Simulation summary

Formula & Symmetry & Case & Functional & Remark & Result \\
\hline
O$_{6}$Ta$_{2}$V & P4$_{2}$/mnm & - & SCAN+rVV10 & not the ground state & max. atomic spin moment m$_{s}$ 2.447 μB \\
Hf2TaC2N & P3m1 & (11-20) surface, 6.4 Å film & hybrid DFT (HSE06) & - & theoretical band gap 0.0 eV \\
Cs$_{2}$In$_{3}$ & I4/mmm & - & r²SCANh+SOC & doubtful: the k-mesh, or the interpolation on it, may be too coarse & theoretical band gap 0.3 eV \\
CuGa$_{2}$Ti$_{6}$ & P$\bar{6}$2m & Hf at the Ti position (12-fold site), 1 in every 18 substituted & DFT (r2SCAN) & - & substitution energy 0.2 eV \\
ruthenium dioxide(100) slab & C2/m & film thickness 20.7 Å & rev-vdW-DF2 & doubtful: it includes the strain energy of another functional's geometry & surface energy σ 1.3 J m-2 \\
CdNa$_{2}$Se$_{4}$Si & I$\bar{4}$2m & neutral Cu in an interstitial position, 32-atom simulation cell, with respect to the elemental phases & r²SCAN+D4 & - & formation energy E$_{f}$ 2.3 eV \\
SrPbAl2O6 & Fm-3m & - & PBEsol+D3(BJ) & - & ΔE$_{f}$ -2.4 eV/atom \\
NaMnBi & P4/nmm & Sn substituting for Bi, 1 in 8 & DFT (PBEsol) & - & theoretical electronic gap between occupied and empty levels 0.000 eV \\
Co$_{3}$Nb & P3m1 & - & DFT (PBEsol) & not the ground state & cell length a 4.638 Å; unit-cell edge length c 7.590 Å \\
PtSe$_{5}$Ta & Cmcm & - & r²SCAN+D3(BJ) & - & theoretical band gap 0.0 eV \\
CaIr$_{2}$O$_{6}$(11$\bar{2}$0) slab & P$\bar{3}$1m & film thickness 10.5 Å & DFT (PBEsol) & - & net magnetic moment μ 0.1 μB per atom \\
CuAl2O4 & Fddd & - & DFT (r2SCAN) & doubtful: it relaxed to a cell whose proportions differ from the given one's by over 8% & mean density of states in a window of roughly ±0.4 eV centred on E$_{F}$ 0.125 states/eV per atom; spin polarization near the Fermi level -92.16 %; max. atomic spin moment m$_{s}$ 0.715 μB \\